Computed values

We ran HSE12 on the Sc₂HfB₆ (101̄0) surface (space group P6/mmm) (film 4.7 angstroms in thickness) and found that its near-Fermi-level density of states (DOS, window half-width ≈ 0.2 eV) is 0.176 states/eV per atom.
We ran SG4 on a (001) film of Ca4LaSe5 (about 15 Å thick ({100} on the underlying cubic axes), with Zn for the outermost Ca) and found that its near-Fermi-level density of states (DOS, window half-width ≈ 0.2 eV) is 0.138 states/eV per atom.
We ran vdW-DF3-opt1 on a neutral In vacancy defect (site 1 of 2) in Sr₉In₃O₂ (space group P3̄m1) (supercell size: 28 atoms) and found that its near-Fermi-level density of states (DOS, window half-width ≈ 0.4 eV) is 0.739 states/eV per atom.
We ran r2SCAN+rVV10 on the Fr₂NiCl₆ (110) surface (space group Fm3̄m) (film 7.3 angstroms in thickness) and found that its surface formation energy is 0.2 J m⁻².
We ran GGA-PBEsol on Ga5N3As2 (space group C2) and found that its V/N is 15 Å^3/atom.
When Y3BiC6N12 (space group R3) is calculated with MACE-MPA-0 (machine-learned potential), the Hill shear modulus is 22.98 GPa, the E_VRH is 63.15 GPa, the max. Γ phonon freq. (computed cell) is 2268 cm⁻¹, the energy relative to the composition-weighted average of Y₂C₃N₆ and Bi₂C₃N₆ in their R3̄c forms is -5.997 meV/atom, the Voigt-Reuss-Hill Poisson ratio ν_VRH is 0.374 and the speed of sound (longitudinal, polycrystalline) is 5.928 km s⁻¹.
When Li4PtO4 (space group I4/m) is calculated with OFR2 (remark: doubtful: a missing or small moment may come from starting with too little spin, or none), the near-Fermi-level density of states (DOS, window half-width ≈ 0.4 eV) is 0.702 states/eV per atom.
When the Hg₃SSe₂ (010) surface (space group Cc) (film 6.4 angstroms in thickness) is calculated with HSE, the electron affinity (EA) is 4.4 eV.
When a neutral Pd vacancy in Pd4Zn2SnGe (space group P4/mmm) (32-atom cell, from the pure elements) is calculated with PET-OMat-S (machine-learned potential), the formation enthalpy is 1.0 eV.
We ran r2SCAN+SOC on the RhPt (110) surface (space group P4/nmm) (film 7.7 angstroms in thickness) and found that its work function φ is 5.4 eV.
When the (10-10) surface of Ti3MoAl2 (space group P-3m1) (3.9 Å film) is calculated with r²SCAN, the average nearest-neighbor distance is 2.647 Å, the film thickness measured between the outermost atomic centers is 2.488 Å and the minimum interatomic distance is 2.623 Å.
When the (11-20) surface of SrYAu2Zn2 (space group P-3m1) (6.8 Å film) is calculated with GGA-PBEsol, the surface formation energy is 1.1 J m⁻².